Computed values

At the GGA-PBEsol level, Pb2LaNbS2O4 (space group Pmm2) (remark: doubtful: the cell and its end members may not have kept one structure) shows an energy of mixing ΔE_mix (reference states: Pb2LaNbO6 and Pb2LaNbS6, both in space group Pmm2) of 136.8 meV per atom.